optB88-vdW//rev-vdW-DF2 predicts that HCN/Si-terminated Mo<sub>3</sub>Si(110) with an N precoverage of 11.8 nm⁻² (A = 1.35 nm²) (remark: the same calculation in rev-vdW-DF2 missed its lab check on clean surfaces; the surface itself rearranges; the layer rearranges into a higher form than its reference, and a lower one may exist; the layer has a lower arrangement that the search missed; may include a further rebuilding of the surface) has an adsorption energy (negative if bound) of -1.36 eV and a change in adsorption energy from the clean surface (positive if weaker) of 0.08 eV.
r2SCAN with semicore states predicts that an O atom (bonded to 1 In, 1 Ga and 1 Zn at 1.79 to 2.10 Å) in amorphous mixed oxide of indium, gallium and zinc in the atomic proportions 5:1:3 (undefected host, quenched structure no. 5) (remark: such values missed their lab check; a learned potential made the glass) has a quadrupole coupling C_Q of ¹⁷O of 4.49 MHz.
harmonic transition-state theory on RPBE//rev-vdW-DF2 gives the reaction Hf(N(CH3)2)3(NH2)(Cp)* → Hf(HN(CH3)2)(N(CH3)2)2Cp(NH)* on Hf/N-terminated HfN(100) (remark: a much lower path may exist) a log10 of the forward rate constant in s⁻¹ (200 °C) of 4.4, a log10 of the forward rate constant in s⁻¹ (300 °C) of 6.1, a log10 of the forward rate constant in s⁻¹ (400 °C) of 7.3 and a log10 of the backward rate constant in s⁻¹ (300 °C) of 1.2.
r2SCAN on HSE06 geometries gives the Si<sub>C</sub>–N<sub>C</sub> pair in 4H-SiC (4H polytype, charge 0, spin 1/2, on the hexagonal site of C and the quasi-cubic site of C, about Cs symmetry, nucleus: N with 4 Si at 1.88 to 1.91 Å, part of the defect, 1.91 Å from the atom with the most spin) (remark: this charge is never the stable one; in a test radical the isotropic part was over 25% off the all-electron value) an isotropic ¹⁴N hyperfine coupling a of 84.3 MHz and an axial ¹⁴N hyperfine coupling b (A∥ = a + 2b) of 0.90 MHz.
DFT-HSE06 gives the Be<sub>Al</sub>–Be<sub>Al</sub> pair in AlN (charge -1, spin 1/2, about Cs symmetry, nucleus: N with 1 Be at 1.73 Å and 3 Al at 1.88 to 1.90 Å, 3.29 Å from the atom with the most spin, mean of 2 alike) a net p spin on the atom (in its PAW sphere) of 0.013 electrons.
DFT-r2SCAN predicts that Y on La's site next to Y on La's site in hexagonal La2O3 [P-3m1] (charge 0) has a Bader charge of O (mean over 2 atoms 1.4 Å from the defect's centre) of -1.39 e, a Bader charge of O (mean over 4 atoms 3.0 Å from the defect's centre) of -1.39 e, a Bader charge of La (mean over 2 atoms 3.3 Å from the defect's centre) of 2.08 e, a Bader charge of O (mean over 4 atoms 3.5 Å from the defect's centre) of -1.45 e, a Bader charge of La (mean over 2 atoms 4.3 Å from the defect's centre) of 2.09 e and a Bader charge of O (one atom 4.5 Å from the defect's centre) of -1.45 e.
DFT-PBEsol gives Ca/Sn co-substituted wurtzite AlN with cation-site fractions of 25% Ca and 25% Sn (no applied stress, one quasirandom Al<sub>24</sub>Ca<sub>12</sub>Sn<sub>12</sub>N<sub>48</sub> supercell, single-domain homogeneous reversal by way of the h-BN-type structure) (remark: the same calculation in r2SCAN+rVV10 missed its lab check; real films switch at far lower fields) an intrinsic coercive field from the path's steepest slope (forward) of 21.0 MV/cm and an intrinsic coercive field from the path's steepest slope (backward) of 18.0 MV/cm.
DFT-HSE06 predicts that V_N+O near the SiO<sub>2</sub>-on-Si<sub>3</sub>N<sub>4</sub> interface (1.1 Å into the a-SiO<sub>2</sub> from interface 1) (remark: one site in one model; this method missed its lab check) has a transition level above valence band of amorphous Si3N4 (+1/0) of 2.44 eV and a transition level above valence band of amorphous Si3N4 (0/-1) of 2.71 eV.